At the r²SCAN level, a (11-20) film of ThCd2 (about 8 Å thick, with La for the outermost Th) shows a vacuum work function of 3.73 eV.
According to PBEsol, the (11-20) surface plane of ordered Hf0.5Zr0.5C (space group R-3m) (9.8 Å thick film) has a vacuum work function of 3.44 eV.
As measured, Cu (Fm-3m) has a work function of 4.7 eV (photoelectric). At the PBEsol level, the (0001) surface plane of hcp Cu (space group P63/mmc) (12.5 Å thick film) shows a vacuum work function of 4.98 eV.
According to r²SCAN, the (111) surface of Mg3Cd (space group Pm-3m) (10.0 Å film) has a vacuum work function of 4.02 eV.
Experiment gives Al (phase not stated) a work function of 4.2 eV (average over surfaces). At the PBE level, the (11-20) surface of hcp Al (space group P63/mmc) (11.4 Å film) shows a vacuum work function of 3.82 eV.
Measurements on HfSi2 (Cmcm) find a work function of 4.51 eV (298 K). According to PBE, the (0 0 1) surface plane of C49 HfSi2 (space group Cmcm) (3.6 Å thick film) has a vacuum work function of 4.37 eV.
According to LDA, the (0 1 0) surface plane of ordered NiGe0.5Si0.5 (space group Pmn21) (5.2 Å thick film) has a vacuum work function of 4.68 eV.
At the PBE level, a (110) film of CuSn4 (about 8 Å thick, with Al for the outermost Sn) shows a vacuum work function of 3.97 eV.
According to HSE03, the (1 0 0) surface plane of ordered Ta0.5Nb0.5P (space group Imm2) (8.3 Å thick film) has a vacuum work function of 4.81 eV.
At the LDA level, a freestanding sheet of FeNiS2 shows a vacuum work function of 4.93 eV.
According to PBEsol, the (1 1 0) surface plane of ScVMnCo (space group P4mm) (8.3 Å thick film) (remark: doubtful) has a vacuum work function of 4.10 eV.
At the PBEsol level, the (010) surface of NbWMo (space group Fmm2) (11.3 Å film) shows a vacuum work function of 4.66 eV.
According to r²SCAN, the (11-20) surface plane of CoAl3 (space group R-3m) (8.4 Å thick film) (remark: doubtful) has a vacuum work function of 4.04 eV.
According to PW91, the (0 1 0) surface plane of MnCoP (space group Pnma) (6.8 Å thick film) has a vacuum work function of 4.59 eV.
At the PBEsol level, the (0 1 0) surface plane of B33 ZrNi (19.7 Å thick film) shows a vacuum work function of 3.65 eV.
At the PBE level, the (100) surface of Co2NiSi6 (space group I4/mmm) (3.8 Å film) shows a vacuum work function of 4.77 eV.
According to PBE, a (110) slab of InZrCN (ca. 9 Å thick, in the ordered crystal's own setting) has a vacuum work function of 3.53 eV.
At the LDA level, a sheet of MoReS4 (space group Pm) (1 layer) shows a vacuum work function of 4.76 eV.
At the PBE level, a (010) film of NiCu2 (about 7 Å thick, with Au for the outermost Cu) shows a vacuum work function of 5.12 eV.
Measurements on TaC (Fm-3m) find a work function of 3.8 eV. At the r²SCAN+D3(BJ) level, the (1 1 0) surface plane of rock-salt TaC (4.7 Å thick film) shows a vacuum work function of 4.14 eV.
According to PBEsol+D3(BJ), a (001) film of CaAg (about 14 Å thick, with Ga for the outermost Ag) has a vacuum work function of 3.23 eV.
At the PBE level, the (0 0 1) surface plane of Ni3Sn4 (space group C2/m) (5.0 Å thick film) shows a vacuum work function of 4.13 eV.
At the r²SCAN level, the (11-20) surface plane of MnNiSeTe (space group P3m1) (7.8 Å thick film) (remark: doubtful) shows a vacuum work function of 5.09 eV.
At the r²SCAN level, the (0001) surface plane of Mo2As2O (space group R-3m) (12.6 Å thick film) shows a vacuum work function of 4.82 eV.